When monoclinic cesium rubidium lithium iodide CsRbLi4I6 [#12] is calculated with GGA-PBE, the density is 3.736 g/cm³, the mean distance to the nearest neighbour is 3.000 Å, the lattice constant a is 7.920 Å, the lattice constant b is 14.73 Å, the lattice constant c is 7.918 Å and the β of the conventional cell is 104.2 °. When cubic sodium barium gallium phosphide NaBaGa3P4 [#215] is calculated with GGA-PBE, the density is 3.398 g/cm³, the mean distance to the nearest neighbour is 2.587 Å, the lattice constant a is 6.224 Å and the mean distance from Ga to its 4 nearest neighbours is 2.636 Å. When monoclinic Zn4Be2Hg3Cd3S12 [#8] is calculated with r²SCAN, the density is 5.157 g/cm³, the mean distance to the nearest neighbour is 2.327 Å, the lattice constant a is 6.747 Å, the lattice constant b is 11.68 Å, the lattice constant c is 13.10 Å and the β of the conventional cell is 90.12 °. When triclinic cadmium magnesium zinc oxide CdMg4ZnO6 [#1] is calculated with GGA-PBEsol, the density is 4.104 g/cm³, the mean distance to the nearest neighbour is 1.986 Å, the lattice constant a is 5.757 Å, the lattice constant b is 5.759 Å, the lattice constant c is 6.183 Å and the mean distance from Zn to its 4 nearest neighbours is 2.003 Å.